Formula & Space group & Functional & Remark & Result \\
\hline
Ga3AlN3Sb & P3m1 & PBEsol & without LO-TO splitting & highest Γ-point phonon frequency 712 cm⁻¹ \\
Zr3Te2 (zirconium telluride) & I4/mmm & r2SCAN+D3(BJ) & - & near-Fermi-level density of states (DOS, window half-width ≈ 0.4 eV) 0.554 states/eV per atom \\